First-principles data

monoclinic ReBa$_2$H$_7$ in Cm, (001) biaxial strain, ε = +1.6% by HISS+SOC => computed lowest direct bandgap 2.916 eV
tetragonal BiZrY in P4/nmm by PBEsol => minimum optical phonon frequency ω$_{min}$ at the Γ point (imaginary modes negative) 66.85 cm-1